DFT results

Crystal; Case; Theory; Average bond length between an In atom in the sixth atomic layer and its host neighbors [angstrom]; Mean length of the In atom's bonds to the host (in the ninth atomic layer) [Å]; Mean length of the In atom's bonds to the host (in the top atomic layer, without that site's Cl) [Å]
Cl-covered Si(001)-2×1; neutral In atom on Si's site, 2.36 nm² cell; r2SCAN+rVV10; 2.53; 2.53; 2.56